According to LDA, ZrO2:(Sc,Ta) in the polar Pca2₁ phase, on 6.25% and 6.25% of cation sites respectively (σ = 0, Zr28Sc2Ta2O64 SQS (one configuration), homogeneous P reversal through P4_2/nmc) (remark: the same calculation in r2SCAN+rVV10 missed its lab check; real films switch at far lower fields) has an intrinsic coercive field from the path's steepest slope (forward) of 11.1 MV/cm and an intrinsic coercive field from the path's steepest slope (backward) of 11.9 MV/cm.
At the detailed balance with unit sticking on optB88-vdW//rev-vdW-DF2 level, H2 on Al-terminated gamma-TiAl(110) (remark: the same calculation in rev-vdW-DF2 missed its lab check on binding energies) shows a log10 of the desorption rate constant in s⁻¹ (200 °C) of 11.6, a log10 of the desorption rate constant in s⁻¹ (300 °C) of 11.5 and a log10 of the desorption rate constant in s⁻¹ (400 °C) of 11.5.
At the r2SCAN+rVV10 level, the etch step (*CH2)(*O)2SiF + CH3F(g) → (*O)2SiF2 + *CH2(CH3) (CH3F breaking the Si-C back bond; CH2 in place of one of the site's O neighbours) on α-cristobalite SiO2(101) with 4.9 Q3 silanols per nm² (cell area 1.63 nm²) (remark: not checked against measurements) shows an adsorption energy before reaction (negative if bound) of -0.35 eV.
At the r2SCAN+rVV10 level, wurtzite-structure GaN containing 8.33 at.% zinc and 8.33 at.% hafnium relative to total cations (cell and ions relaxed to zero stress, single Ga40Zn4Hf4N48 SQS cell) (remark: not checked against measurements) shows a lattice constant a of 3.220 Å and a lattice constant c of 5.191 Å.
At the rev-vdW-DF2 level, the surface reaction CHNH_ads → CNH_ads + H_ads on single-crystal Co(0001) shows a C-H distance in the transition state (breaking bond) of 1.51 Å, a magnitude of the transition state's imaginary frequency (rigid slab) of 700 cm-1, a net Bader charge on the adsorbate in the transition state of -0.58 e and a zero-point correction to the forward barrier of -0.16 eV.
At the r2SCAN+rVV10 level, SiI4 adsorbed on amorphous HfO2 with 6.7 OH per nm² (coverage 0.84 per nm², intact) (remark: not checked against measurements; one small patch, and a learned potential made the glass; at best metastable, as a reacted form is lower in r2SCAN+rVV10) shows an adsorption energy (negative if bound) of -1.58 eV.
According to r2SCAN+rVV10//rev-vdW-DF2, the fragmentation of surface-bound Ru(cyclo[C(CHCH3)CHCHCHCHCH])(chd) into Ru(chd) and cyclo[C(CHCH3)CHCHCHCHCH] adsorbates on ruthenium (10-11) (chd: 1,3-cyclohexadiene) (remark: this method puts whole depositions too far uphill) has a reaction energy (each species adsorbed separately) of -0.34 eV.
At the PBEsol level, rutile-phase TiO2 containing 2 Y in place of Ti and 1 vacant O site per 8 formula units (coherent epitaxial (101) film on SnO2, most stable of the arrangements tested, P1 structure) (remark: not checked against measurements) shows a lowest zone-center optical phonon (23-atom cell, no LO-TO splitting) of 54 cm-1 and a highest zone-center optical phonon (23-atom cell, no LO-TO splitting) of 801 cm-1.
At the LAK on r2SCAN geometries level, a Zn atom (bonded to 3 O; to 4 O without the defect; 1.85 Å from the defect) at an O vacancy holding one H (charge -1; as H on metal; the missing O was bonded to 1 Ga and 3 Zn; nearest metals Zn at 1.5 Å, Zn at 1.6 Å, Zn at 1.8 Å, Zn at 2.0 Å and Zn at 3.3 Å) in amorphous oxide of Ga and Zn in the atomic ratio 1:2 (remark: such values missed their lab check; a learned potential made the glass; metals trap two of the electrons, and in HSE06 such forms are almost never as stable as charge +1; the sign means little, as η is near 1) shows a quadrupole coupling C_Q of ⁶⁷Zn of -19.8 MHz.
According to vdW-DF2, CF3COOH(ads) on clean Rh(111) (molecular adsorption, coverage 1.01 nm⁻²) (remark: the same calculation in r2SCAN+rVV10 missed its lab check) has an adsorption energy (negative if bound) of -0.25 eV.
At the r2SCAN+rVV10 on rescaled rev-vdW-DF2 geometries level, W in place of one Cu atom in the top plane of the Cu(110) surface (remark: the same calculation in rev-vdW-DF2 missed its lab check on pure metals; magnetic, but relaxed without spin) shows a substitution energy (W taken from solid W, Cu returned to solid Cu) of 3.61 eV and a segregation energy (from the like site 3.7 Å deep, negative if this site is favored) of 1.35 eV.
According to r2SCAN+rVV10, PH3 on the bare (010) surface of orthorhombic NiSi (Pnma, b the shortest lattice parameter) (molecular adsorption, coverage 0.89 nm⁻²) (remark: the thin slab distorts; the surface is metastable, as it has a lower form; at best metastable, as a reacted form is lower in r2SCAN+rVV10) has a net Bader charge on the adsorbate of 0.11 e and a work function change on adsorption of -0.55 eV.
At the rev-vdW-DF2 level, SiFCH3* → CH3* + SiF* on Si-terminated tetragonal MoSi2(112) shows a C-Si distance in the transition state (breaking bond) of 2.12 Å, a magnitude of the transition state's imaginary frequency (rigid slab) of 175 cm-1, a net Bader charge on the adsorbate in the transition state of -0.29 e and a zero-point correction to the forward barrier of -0.05 eV.
At the DD-PBE0 level, low-density amorphous InGaZnO4 (5.24 g/cm³) with one O atom replaced by N (on O site, pre-defect bond distances to Zn/In/In = 2.00/2.04/2.05 Å) (remark: a learned potential made the glass; not checked against measurements, and a related check on crystals missed; a single hole may be bound too weakly; one site in one model) shows an effective correlation energy U of -0.26 eV.
According to optB88-vdW//rev-vdW-DF2, the surface reaction Mo(NH)F(ads) → MoF(ads) + NH(ads) on Mo/N-terminated β-Mo2N(001) (remark: this method puts whole depositions too far uphill) has a reaction energy (each species adsorbed separately) of 0.47 eV.
According to scalar-relativistic CCSD(T), a pair of neutral Cu and Ir atoms in vacuum (lowest-energy state found, zero impact parameter, as a function of c.m. collision energy) (remark: not checked against measurements; lacks spin-orbit coupling, which matters here) has a distance of closest approach (at 1 eV) of 1.820 Å, a distance of closest approach (at 3 eV) of 1.728 Å, a distance of closest approach (at 10 eV) of 1.552 Å, a distance of closest approach (at 30 eV) of 1.338 Å and a distance of closest approach (at 100 eV) of 1.092 Å.
According to LDA, polar orthorhombic (Pca21) ZrO2 with Mg on 3.12% of the cation sites and Mo on 3.12% of the cation sites (stress-free, one quasi-random Zr30MgMoO64 cell) (remark: not checked against measurements) has a lattice constant a of 5.206 Å, a lattice constant b of 5.006 Å and a lattice constant c of 5.025 Å.
At the r2SCAN+rVV10 level, wurtzite Al0.75Sc0.25N with B on 8.33% of the cation sites ((0001) film at +3% biaxial strain, one quasi-random Al32Sc12B4N48 cell, lowest unconstrained path found for polarization reversal in 48 formula units) shows a volume per cation site (at the transition state) of 22.26 Å³, a c/a ratio (at the transition state) of 1.428 and a theoretical band gap (at the transition state) of 2.8 eV.
At the r2SCAN with semicore states level, an O atom (bonded to 1 In and 3 Zn at 1.85 to 2.20 Å) in In-Ga-Zn oxide (amorphous, 1:1:4 metal atomic ratio) (defect-free, melt-quenched sample 2) (remark: such values missed their lab check; a learned potential made the glass) shows a quadrupole coupling C_Q of ¹⁷O of 1.85 MHz.
According to HSE06 on r2SCAN geometries, a Ga atom (bonded to 4 O; 3.66 Å from the defect) at an O vacancy holding two H (charge 0; as two H on metals; the missing O was bonded to 3 Ga; nearest metals Ga at 1.7 Å, Ga at 1.9 Å, Ga at 2.1 Å, Ga at 2.9 Å and Ga at 3.2 Å) in amorphous Ga2O3 (remark: such values missed their lab check; a learned potential made the glass) has a quadrupole coupling C_Q of ⁷¹Ga of 2.4 MHz.
At the optB88-vdW//rev-vdW-DF2 level, the surface reaction BH2_ads → BH_ads + H_ads on single-crystal Ir(211) (remark: not checked against measurements) shows a reaction energy (each species adsorbed separately) of -0.82 eV.
At the r2SCAN level, an O atom (bonded to 1 In and 2 Zn; 2.76 Å from the defect) at interstitial H (charge -1; as a hydroxyl; nearest metals Ga at 2.5 Å, Zn at 2.8 Å, In at 2.9 Å, Ga at 3.0 Å and Zn at 3.3 Å) in In-Ga-Zn oxide (amorphous, 1:1:2 metal atomic ratio) (remark: not checked against measurements; a learned potential made the glass; metals trap two of the electrons, and in HSE06 such forms are almost never as stable as charge +1; includes a lasting rearrangement of the glass; without the cell's charged background, about 0.2 eV higher per unit of positive charge; with the core hole its sign may differ) shows an initial-state O 1s binding-energy shift (relative to its element's mean in the defect-free film) of -0.68 eV and an initial-state O 1s binding-energy shift (relative to the same atom without the defect) of 0.07 eV.
At the r2SCAN+rVV10 on rev-vdW-DF2 geometries level, an ordered monolayer of the thiol C18H38S (R-SH → RS* + H*, R = octadecyl, H* on a surface anion) on bare rutile TiO2(110) (3.49 molecules per nm², 2 per cell) (remark: not checked against measurements; sensitive to the slab's thickness; protons moved, so the layer isn't quite the equation's product) shows a reaction energy per molecule (from the uncoated surface and the gas, negative if favourable) of -2.49 eV.
According to r2SCAN, Ge on Si's site next to interstitial N in diamond cubic Si in Fd-3m (charge -1, C1 symmetry, local vibrational mode: the highest of 2, an asymmetric Si-N-Si stretch) has an isotope shift of the harmonic wavenumber (¹⁵N in place of ¹⁴N at the defect's N) of -33.0 cm-1.